| formula | symmetry | functional | remark | enthalpy of formation [eV atom⁻¹] |
|---|---|---|---|---|
| ordered Ga₀.₂Al₀.₈As | No. 119 | vdW-DF3-opt2 | doubtful: it includes the strain energy of another functional's geometry | -0.49 |
| FeSn | P6/mmm | PBEsol | - | -0.07 |
| In₃Se₂S | No. 156 | MS-PBEl | doubtful: it includes the strain energy of another functional's geometry | -0.49 |
| CuAl2-type CuIn₂ | - | AM05 | doubtful: it includes the strain energy of another functional's geometry | -0.02 |
| WMoIrCu | Pmm2 | vdW-DF2 | doubtful: it includes the strain energy of another functional's geometry | 0.07 |
| ReKBr₆ | No. 148 | r2SCAN | - | -0.90 |
| Al₃Y₆O₂ | No. 139 | SevenNet-l3i5 (machine-learned potential) | - | -1.24 |
| MgZn5Se4Te2 | P31m | HSE06 | - | -0.86 |